a HfSSe monolayer (Se-Hf-S from the bottom) on ZrS2, the upper layer displaced by 5/6 of the long diagonal of the cell relative to AbC CbA stacking (strain-matched to a common lattice, stacking letters run upward with anion sites capitalized, AbC AcB falls at 1/3) was studied in r2SCAN+rVV10 (remark: not checked against measurements), where its energy relative to AbC AcB stacking equals 40.87 meV per unit cell, its interlayer spacing between the facing atomic planes equals 3.426 Å and its electrostatic potential step (vacuum above minus below) equals 80.4 mV.
an antiparallel MgCl2 bilayer whose upper layer is translated by 1/6 of the long diagonal of the cell relative to AbC CbA stacking (sites lettered from the bottom, anions in capitals, AbC AcB is at 1/3) was studied in r2SCAN+rVV10 (remark: not checked against measurements), where its energy relative to AbC AcB stacking equals 29.03 meV per unit cell, its interlayer spacing between the facing atomic planes equals 3.457 Å and its electrostatic potential step (vacuum above minus below) equals -2.1 mV.
Within r2SCAN+rVV10, SnSSe stacked AbC BaC on a ZrSe2 layer, its Se side down and S side up (Se-Sn-S) (stacking written from the bottom layer up, anion sites capitalized, lattice mismatch fully accommodated by strain) (remark: not checked against measurements) is found to have an energy relative to AbC AcB stacking of 15.02 meV per unit cell, an interlayer spacing between the facing atomic planes of 3.214 Å, an electrostatic potential step (vacuum above minus below) of -335.4 mV, an interlayer shear mode of rigid layers of 12.2 cm-1, an interlayer breathing mode of rigid layers of 29.7 cm-1 and an electron transfer from the lower layer to the upper of 1.27 ×10¹² cm⁻².
Within optB86b-vdW, an anti-aligned MgCl2-on-ZrS2 bilayer in the AbC BaC registry (stacking written from the bottom layer up, anion sites capitalized, lattice mismatch fully accommodated by strain) (remark: not checked against measurements) is found to have an energy relative to AbC AcB stacking of 8.01 meV per unit cell, an interlayer spacing between the facing atomic planes of 3.105 Å, an electrostatic potential step (vacuum above minus below) of 79.5 mV, an interlayer shear mode of rigid layers of 16.7 cm-1 and an interlayer breathing mode of rigid layers of 41.1 cm-1.
HfSSe stacked AbC BaC on a HfS2 layer, its S side down and Se side up (S-Hf-Se) (stacking written from the bottom layer up, anion sites capitalized, lattice mismatch fully accommodated by strain) was studied in r2SCAN+rVV10 (remark: not checked against measurements), where its energy relative to AbC AcB stacking equals -1.01 meV per unit cell, its interlayer spacing between the facing atomic planes equals 3.091 Å, its electrostatic potential step (vacuum above minus below) equals -57.5 mV, its interlayer shear mode of rigid layers equals 12.9 cm-1, its interlayer breathing mode of rigid layers equals 29.5 cm-1 and its electron transfer from the lower layer to the upper equals 0.44 ×10¹² cm⁻².
an antiparallel bilayer of CdI2-type CaCl2 in AbC CbA stacking (stacking sequence read from the bottom up, capital letters denote anions) was studied in optB86b-vdW (remark: not checked against measurements), where its energy relative to AbC AcB stacking equals 70.35 meV per unit cell and its interlayer spacing between the facing atomic planes equals 3.652 Å.
PtSSe stacked AbC BaC on a PtS2 layer, its Se side down and S side up (Se-Pt-S) (stacking written from the bottom layer up, anion sites capitalized, lattice mismatch fully accommodated by strain) was studied in rev-vdW-DF2 (remark: not checked against measurements; sensitive to the choice of valence shells), where its energy relative to AbC AcB stacking equals 14.27 meV per unit cell and its interlayer spacing between the facing atomic planes equals 2.896 Å.
Within HSE06-D3(BJ) on r2SCAN+rVV10 geometries, PtSSe stacked AbC BaC on a PtSe2 layer, its S side down and Se side up (S-Pt-Se) (stacking written from the bottom layer up, anion sites capitalized, lattice mismatch fully accommodated by strain) (remark: not checked against measurements; sensitive to the layer spacing, which this method didn't relax) is found to have an energy relative to AbC AcB stacking of -16.37 meV per unit cell.
Within r2SCAN+rVV10, a bilayer of ZrSSe (Se-Zr-S from the bottom) on ZrSe2 with its upper layer shifted 7/12 of the cell's long diagonal from AbC CbA stacking (sites lettered from the bottom, anions in capitals, strained to a common lattice, AbC AcB is at 1/3) (remark: not checked against measurements) is found to have an energy relative to AbC AcB stacking of 8.77 meV per unit cell, an interlayer spacing between the facing atomic planes of 3.217 Å and an electrostatic potential step (vacuum above minus below) of 34.5 mV.
ZrSSe stacked AbC BaC on a HfSe2 layer, its Se side down and S side up (Se-Zr-S) (stacking written from the bottom layer up, anion sites capitalized, lattice mismatch fully accommodated by strain) was studied in rev-vdW-DF2 (remark: not checked against measurements; sensitive to the choice of valence shells), where its energy relative to AbC AcB stacking equals -0.14 meV per unit cell and its interlayer spacing between the facing atomic planes equals 3.088 Å.
Within optB86b-vdW, ZrSSe(S-Zr-Se)/PtSe2 in AbC CbA stacking, ZrSSe on top and its atoms listed from the bottom (stacking written from the bottom layer up, anion sites capitalized, lattice mismatch fully accommodated by strain) (remark: not checked against measurements; sensitive to the choice of valence shells) is found to have an energy relative to AbC AcB stacking of 59.94 meV per unit cell and an interlayer spacing between the facing atomic planes of 3.532 Å.
a bilayer of PtSSe (Se-Pt-S from the bottom) on PtSSe (S-Pt-Se from the bottom) midway between AbC AcB and AbC BaC stacking (stacking sequence read from the bottom up, capital letters denote anions) was studied in rev-vdW-DF2 (remark: not checked against measurements; sensitive to the choice of valence shells), where its energy relative to AbC AcB stacking equals 24.67 meV per unit cell and its interlayer spacing between the facing atomic planes equals 3.094 Å.